Calculated properties

Task: estimate the r2SCAN+D3(BJ) result for FeNb₂S₆ in Cm, #8 (+1.6% [010] uniaxial strain, lateral dimensions fixed) (remark: doubtful).
Answer: effective mass of electrons 0.53 m0

Q: What does GGA-PBEsol give for KBaAs in F4̄3m, #216?
A: The effective mass of electrons is 0.23 m0.